First-principles data

HgPd₃Te₂ (space group P-3m1); r2SCAN+rVV10; magnetic moment per atom 0.00 μB per atom
HfO2: polar orthorhombic HfO2 with 1 C and 1 La added, and 1 Hf and 2 O removed, in charge state +1, structure 60c194; PBEsol; relative energy (starting structure = 0) 0.47 eV